Calculated properties

r²SCAN+rVV10 predicts that the band of the bend of OH bonded to two Hf (mixed with the antisymmetric Hf-O stretch of O bonded to three Hf; the 3rd highest in wavenumber of 4 such; 2 modes per cell) at the reacting site after the step O-H* + O-HfCl3* → (O)2HfCl2* + HCl (earlier: HfCl4 binds at O-H and loses Cl as HCl; one surface proton had also moved) on hydroxylated m-HfO2(001) surface at a bridging OH coverage of 7.6 nm⁻² (cell area 1.1 nm²) (remark: the product may have lower forms) has a share of the named motion in the band of 62 %.
r²SCAN ΔSCF on r²SCAN+rVV10 geometries predicts that a surface O atom (bonded to 4 La; 1.0 Å below the adsorbate-free surface's top heavy atom) beside reacted SiH2Cl2 (split into ClH2Si (on La and O) and Cl (on La)) on bare h-La2O3(0001) (0.83 nm⁻² coverage) (remark: its lab check passed, but had no case like this; other products may be lower; a little less sure, as it converged slowly) has a core-level O 1s binding energy (from the vacuum level of the adsorbate-free surface, calibrated to one measured line) of 532.95 eV.
r2SCAN predicts that Al3Sc [Pm-3m] (L12 structure, in shear on (001) along [110], other stresses relaxed) has a true shear stress (at 21% shear strain) of 11.8 GPa.
PBE0-D3(BJ)/SMD//B3LYP-D4 gives wet-etch cleavage of the Si-C bond of Si(OH)3-C6H5 by HF in water (cluster stand-in for an as-deposited or plasma-exposed low-k film) (with 3 extra water molecules treated explicitly, 1 mol L⁻¹ etchant, direct pathway involving no adduct) (remark: this method missed its lab check) a Gibbs energy barrier at 25 °C (largest rise from the reactants or any minimum reached first) of 124.7 kJ/mol and a log10 of the Eyring rate per bond in s⁻¹ (25 °C, 1 mol/L of etchant) of -9.0.
RPBE//r²SCAN+rVV10 predicts that the reaction HfI3* + F* + SiI4(g) → HfI4* + SiFI3(g) at a top Hf atom (originally bonded to 6 F) on HfOF2 (amorphous) (1.39 nm² surface cell) (remark: not checked against measurements; a state may be metastable; one site of one small amorphous model) has a reaction energy of the ligand's uptake of 0.79 eV.
rev-vdW-DF2//r²SCAN+rVV10 gives CO2 adsorbed on the hydroxylated (0001) surface of wurtzite ZnO with 5.6 bridging OH per nm² (non-dissociative adsorption, θ = 0.92 nm⁻²) (remark: not checked against measurements; the slab has an unscreened polarization field; a bond of the surface opens) an adsorption energy (negative if bound) of -1.33 eV.
optB88-vdW//rev-vdW-DF2 gives CH3NH adsorbed on Al-terminated D023-ZrAl3(110) (remark: the same calculation in rev-vdW-DF2 missed its lab check) a formation energy (against CH4(g), NH3(g) and H2(g)) of -0.67 eV.
r²SCAN+rVV10 predicts that a free-standing (100) film of 3 cation layers cut from polar orthorhombic (Pca21) Hf0.5Zr0.5O2 (polar axis c, Hf and Zr in alternate planes, bare) (remark: this method missed its lab check; it may have no barrier to the lower form; only metastable) has a change from the bulk in the spacing between cation layers 1 and 2 (counted from the polarization's positive face) of 2.0 % and a change from the bulk in the spacing between cation layers 2 and 3 (counted from the polarization's positive face) of -0.7 %.
HSE06 on r²SCAN geometries predicts that an O atom (bonded to 2 In and 1 Ga at 1.84 to 2.27 Å) in amorphous In-Ga oxide (In:Ga = 1:2) (defect-free, quenched sample 7) (remark: such values missed their lab check; a learned potential made the glass) has a quadrupole coupling C_Q of ¹⁷O of 5.21 MHz.
r2SCAN gives fluorine at the oxygen position neighboring nitrogen at the oxygen position (FO–NO) in rutile GeO2 [P42/mnm] (charge state 0, C_2v symmetry) a mean distance from N to 3 Ge neighbours (for the defect's N) of 1.821 Å, a bond length F-Ge (the shortest at the defect) of 1.971 Å and a net spin moment of 0 μB.
HSE06-D3(BJ) predicts that the band of the Si-O stretch of O bonded to Hf and Si (mixed with the Hf-O stretch of O bonded to Hf and Si; one mode per cell) at the reacting site after the step O-HfCl3* + H2 → O-HfHCl2* + HCl (earlier: HfCl4 binds at O-H and loses Cl as HCl) on (101) surface of α-cristobalite SiO2 with 4.9 Q³ silanols/nm² (cell area 1.6 nm²) (remark: the product may have lower forms) has a mean length of the stretching bonds of 1.614 Å.
HSE06 on r²SCAN geometries predicts that a Ga atom (with a share of the trapped electrons; neighbours O at 1.84, 1.89 and 1.90 Å; nearest metal Ga at 2.50 Å; 1.58 Å from the defect) at an O vacancy with one H 2.2 Å away (charge -1; as H on metal; the missing O was bonded to 3 Ga; the metals nearest to the vacant site are Ga at 1.6 Å, Ga at 1.6 Å, Ga at 2.5 Å, Ga at 3.2 Å and Ga at 3.3 Å) in amorphous In-Ga-Zn-O (In:Ga:Zn = 1:3:2) (remark: such values missed their lab check; a learned potential made the glass; metals trap two of the electrons, and in HSE06 such forms are almost never as stable as charge +1; the sign means little, as η is near 1) has a quadrupole coupling C_Q of ⁷¹Ga of 18.4 MHz and a field-gradient asymmetry η of 1.